DFT results

| Crystal | Symmetry | Case | Functional | Result |
|---|---|---|---|---|
| rhombohedral InHgAsSe | R3m | point defect Ti_{In}, sublattice concentration 1/7 | PBEsol | M_tot per cell 0.926 μB; maximum site-projected spin moment 0.625 μB |
| monoclinic ZrHf2C3 | C2/m | - | HSE06 | average DOS within approximately ±0.4 eV of the Fermi level 0.103 states/eV per atom |